First-principles data

FePt3Cu4 (P-1) was studied in DFT-PBEsol, where its theoretical band gap Eg equals 0.00 eV.
Within DFT-r2SCAN, TiTaW2 (F-43m) is found to have a formation enthalpy of -0.02 eV/atom.
An arsenic-on-germanium substitution (As_{Ge}) (next to 4 Ni, 4 Pd and 1 Ti) in TiPdNi2Ge2 (No. 99) (1 in 8) was studied in DFT-r2SCAN, where its substitution energy E_sub equals -0.44 eV.
A (10-10) thin film of TiCu2 (about 7 Å thick, with Ag for the outermost Cu) was studied in DFT-r2SCAN, where its vacuum work function equals 4.54 eV.
Within DFT-PBEsol, CsLi3Ta2Nb2S12 (No. 12) (remark: doubtful: the cell and its end members may not have kept one structure) is found to have an enthalpy of mixing ΔH_mix from the Im-3 end members CsLi3Ta4S12 and CsLi3Nb4S12 of 0.197 meV atom⁻¹.
Within r2SCAN+SOC, the (1 0 0) facet of Y5InTe4 (No. 87) (9.6 Å film) (remark: doubtful: it includes the strain energy of another functional's geometry) is found to have a surface energy per unit area of 0.80 J m⁻².
Within DFT-r2SCAN, CaHfCu4Al2 (No. 187) is found to have a N(E) within ~0.4 eV of EF of 0.409 states/eV per atom.
A (110) thin film of Sc5NiAg4 (about 9 Å thick (on the ordered crystal's own axes), with Cu for the outermost Ag) was studied in DFT-PBEsol, where its N(E) within ~0.2 eV of EF equals 0.976 states/eV per atom.
Within DFT-r2SCAN, Zn substituting for In (next to 3 As and 1 P) in In4Ga3P3As4 (Cm) (1 in 12) is found to have a substitution energy E_sub of 0.44 eV.
Within DFT-HSE06, Se substituting for S in Zr3N2S (P63/mmc) (1 in 6) is found to have a substitution energy E_sub of 0.90 eV.
A neutral Hf vacancy (site 1 of 2) in Hf3TiN2 (Amm2) (24-atom cell, from the pure elements) was studied in DFT-PBEsol, where its E_f equals 3.79 eV.
Ta2W2Mo (R-3m) was studied in EAM (force field), where its average volume per atom equals 16.6 A^3/atom.